| Formula | System | Method | Remark | Result |
|---|---|---|---|---|
| reaction Ir(MeCp)(chd)* → Ir(cyclo[C(CH2)CHCHCHCH])(chd)* + H* on Ir(211) precovered with 7.7 NH per nm² | 1.82 nm² cell, chd: 1,3-cyclohexadiene | optB88-vdW//rev-vdW-DF2 | the same calculation in rev-vdW-DF2 missed its lab check on clean surfaces' barriers | E<sub>TS</sub> − E(gas-phase reactant) -0.76 eV |
| the reaction SiH3CH3* → CH3* + SiH3* on Si-terminated MnP-type RhSi(011) (axes b < a < c) precovered with 8.8 CH3 per nm² | 1.58 nm² cell | r²SCAN+rVV10//rev-vdW-DF2 | the same calculation in rev-vdW-DF2 missed its lab check on clean surfaces' barriers; the layer has a lower arrangement that the search missed; counts from the reactant's rearranged layer; the top may be too high, as its layer is in a higher form than the reactant's; the search may have missed a lower arrangement of the layer; only an estimate, as no saddle converged | E<sub>TS</sub> − E(gas-phase reactant) 3.29 eV |
| HCHO(a) → HCO(a) + H(a) on the Mo(110) surface with a preadsorbed chlorine density of 8.9 atoms/nm² | periodic surface cell of 1.12 square nanometres | rev-vdW-DF2 | this method missed its lab check on clean surfaces' barriers; the layer rearranges into a higher form than its reference, and a lower one may exist; any barrier to entering the layer is left out | E<sub>TS</sub> − E(gas-phase reactant) -0.10 eV |
| splitting of CoH(PF<sub>3</sub>)<sub>4</sub>* into CoH(PF<sub>3</sub>)<sub>3</sub>* and PF<sub>3</sub>* on the silicon-terminated (111) face of CoSi<sub>2</sub> already carrying 5.4 adsorbed chlorine atoms per square nanometer | periodic surface cell of 1.49 square nanometres | RPBE//rev-vdW-DF2 | the barrier may be too high, as the path starts above the reactants' lowest state; only an estimate, as no saddle converged | E<sub>TS</sub> − E(gas-phase reactant) 3.08 eV; transition-state energy relative to that on the clean surface, both referenced to the gas phase 1.01 eV |
| scission of surface-bound RhCl(PF3)2 into surface-bound RhCl(PF3) and PF3 on Rh(211) predosed with B to 11.2 atoms/nm² | surface cell area 1.78 nm² | RPBE//rev-vdW-DF2 | the surface itself rearranges | E<sub>TS</sub> − E(gas-phase reactant) -2.08 eV |
| O transfer to the surface (WOF<sub>4</sub>* → WF<sub>4</sub>* + O*) on the Si-terminated (112) slab of tetragonal WSi<sub>2</sub> with a preadsorbed I layer of 5.6 atoms nm⁻² | periodic surface cell of 1.24 square nanometres | RPBE//rev-vdW-DF2 | the layer has a lower arrangement that the search missed; the surface itself rearranges; the layer rearranges into a higher form than its reference, and a lower one may exist; may include a further rebuilding of the surface; DFT didn't follow the whole path | E<sub>TS</sub> − E(gas-phase reactant) 4.12 eV |
| dissociation SiH<sub>2</sub>I<sub>2</sub>* → SiHI<sub>2</sub>* + H* on the mixed Ni/Si-terminated NiSi(111) surface precovered with 1.9 dmap per nm² | 1.54 nm² cell, dmap: 1-dimethylamino-2-propoxide | RPBE//rev-vdW-DF2 | the layer has a lower arrangement that the search missed | E<sub>TS</sub> − E(gas-phase reactant) 0.30 eV |
| decomposition of surface-bound HCOOH to surface-bound HCOO and H on Ru(0001) with 2.9 coadsorbed CH<sub>2</sub>CHCH<sub>2</sub> per nm² | periodic surface cell of 1.02 square nanometres | optB88-vdW//rev-vdW-DF2 | the same calculation in rev-vdW-DF2 missed its lab check on clean surfaces' barriers; any barrier to entering the layer is left out | E<sub>TS</sub> − E(gas-phase reactant) -0.79 eV |
| the reaction MoOCl4* → MoOCl3* + Cl* on Si-terminated tetragonal MoSi2(112) precovered with 6.5 CH3 per nm² | 1.24 nm² cell | rev-vdW-DF2 | this method missed its lab check on clean surfaces' barriers; the layer has a lower arrangement that the search missed; the barrier may be too high, as the path starts above the reactants' lowest state; the surface itself rearranges; the layer rearranges into a higher form than its reference, and a lower one may exist; may include a further rebuilding of the surface; any barrier to entering the layer is left out | E<sub>TS</sub> − E(gas-phase reactant) -0.91 eV |
| Si<sub>2</sub>H<sub>6</sub>(ads) → SiH<sub>3</sub>SiH<sub>2</sub>(ads) + H(ads) on NbSi<sub>2</sub>(10-12) (Si termination, Br precoverage 6.5 nm⁻²) | periodic surface cell of 1.53 square nanometres | rev-vdW-DF2 | this method missed its lab check on clean surfaces' barriers; the saddle has no imaginary mode on a rigid slab; the surface itself rearranges; any barrier to entering the layer is left out; DFT didn't follow the whole path | E<sub>TS</sub> − E(gas-phase reactant) 0.23 eV |
| the reaction Ti(CH3)Cl3* → Ti(CH2)Cl3* + H* on Al-terminated γ-TiAl(110) precovered with 8.8 Cl per nm² | 1.37 nm² cell | rev-vdW-DF2 | this method missed its lab check on clean surfaces' barriers; the layer has a lower arrangement that the search missed; the surface itself rearranges; counts from the reactant's rearranged layer; the search may have missed a lower arrangement of the layer; may include a further rebuilding of the surface; the layer is metastable | E<sub>TS</sub> − E(gas-phase reactant) 0.87 eV |
| reaction Ni(Me-amd)2* → Ni(CH3NC(CH3)NCH2)(Me-amd)* + H* on Al/Ni-terminated NiAl(110) precovered with 5.5 C2H5 per nm² | 1.64 nm² cell, Me-amd: N,N'-dimethylacetamidinate | optB88-vdW//rev-vdW-DF2 | the same calculation in rev-vdW-DF2 missed its lab check on clean surfaces' barriers; the barrier may be far too high, as the path may not begin at the reactant's lowest pose; counts from the reactant's rearranged layer; the top may be too high, as its layer is in a higher form than the reactant's; the search may have missed a lower arrangement of the layer; getting through the layer probably has a higher barrier | E<sub>TS</sub> − E(gas-phase reactant) 0.90 eV |
| splitting of Al(CH<sub>3</sub>)<sub>2</sub>Cl* into Al(CH<sub>3</sub>)Cl* and CH<sub>3</sub>* on the aluminum-terminated (110) face of Al<sub>3</sub>Ti already carrying 15.0 adsorbed fluorine atoms per square nanometer | periodic surface cell of 1.4 square nanometres | rev-vdW-DF2 | this method missed its lab check on clean surfaces' barriers; the layer has a lower arrangement that the search missed; the barrier may be too high, as the path starts above the reactants' lowest state; the surface itself rearranges; the layer rearranges into a higher form than its reference, and a lower one may exist; may include a further rebuilding of the surface | E<sub>TS</sub> − E(gas-phase reactant) 0.34 eV |
| the reaction SiCl4* → SiCl3* + Cl* on Co/Si-terminated CoSi(100) precovered with 3.4 CH2CHCH2 per nm² | 1.17 nm² cell | RPBE//rev-vdW-DF2 | the layer rearranges into a higher form than its reference, and a lower one may exist | E<sub>TS</sub> − E(gas-phase reactant) 2.32 eV |
| reaction Ti(N(CH3)2)3(Cp)* → Ti(N(CH3)2)3* + (Cp)* on Si-terminated C54-TiSi2(111) precovered with 17.6 Ti per nm² | periodic surface cell of 1.82 square nanometres | r²SCAN+rVV10//rev-vdW-DF2 | the same calculation in rev-vdW-DF2 missed its lab check on clean surfaces' barriers; the program warned about an electronic state; the top lies below the separated reactants or products | E<sub>TS</sub> − E(gas-phase reactant) -3.81 eV |
| decomposition of RuF5* to RuF4* + F* on Ru/Si-terminated RuSi(110) in the CsCl structure type, preloaded with 6.2 Cl/nm² | surface cell area 0.97 nm² | RPBE//rev-vdW-DF2 | the saddle has no imaginary mode on a rigid slab; the surface itself rearranges; the search may have missed a lower arrangement of the layer | E<sub>TS</sub> − E(gas-phase reactant) -0.66 eV; transition-state energy relative to that on the clean surface, both referenced to the gas phase 1.51 eV |
| Ta(CH<sub>3</sub>)<sub>3</sub>Cl<sub>2</sub>(ads) → Ta(CH<sub>2</sub>)(CH<sub>3</sub>)<sub>2</sub>Cl<sub>2</sub>(ads) + H(ads) on TaSi<sub>2</sub>(10-12) (Si termination, Ta precoverage 17.7 nm⁻²) | periodic surface cell of 1.53 square nanometres | rev-vdW-DF2 | this method missed its lab check on clean surfaces' barriers; the layer has a lower arrangement that the search missed | E<sub>TS</sub> − E(gas-phase reactant) -4.65 eV; transition-state energy relative to that on the clean surface, both referenced to the gas phase -3.92 eV |